Computed values

BaAuZn2Ge (space group I4mm); DFT-r2SCAN; density 8.10 g/cm³; energy above competing phases 6 meV/atom; cohesive energy 2.97 eV/atom; states at Fermi level 0.33 per eV per atom
NiAs-type beryllium telluride (space group P6_3/mmc); r2SCAN+rVV10; density 5.91 g/cm³; energy above competing phases 541 meV/atom; cohesive energy 3.12 eV/atom; states at Fermi level 0.12 per eV per atom [experimental value: BeTe (F-43m): cohesive energy 661 kJ/mol, or 3.43 eV per atom (heats of formation); BeTe (zincblende, F-43m): density 5.09 g/cm³ (calculated density)]
CuEr2Ge4O12 (space group P-1); DFT-r2SCAN (remark: 4f moments left out; the magnetic order is undecided); largest atomic moment 0.71 μB; magnetisation 0.00 T; lead of parallel spins over the best other order 0.0 meV per magnetic atom
CdMoN2 (space group P6_3/mmc); DFT-r2SCAN; formation energy -0.2 eV/atom
AlFe2Sc6 (space group Immm); DFT-r2SCAN; shear modulus 36 GPa; Young's modulus 93 GPa
Fe2CoAl (space group F-43m), (110) surface; DFT-r2SCAN; work function 4.7 eV
CuPd4 (space group I4/mmm); G0W0 from r2SCAN; lifetime of electrons at 2 eV by G0W0 7.4 fs; inelastic mean free path of electrons at 2 eV by G0W0 8.6 nm; inelastic mean free path of electrons at 5 eV by G0W0 2.8 nm; lifetime of holes at 2 eV by G0W0 1.7 fs; inelastic mean free path of holes at 2 eV by G0W0 0.5 nm
tetragonal platinum(II) oxide, (210) slab; DFT-r2SCAN; work function 5.8 eV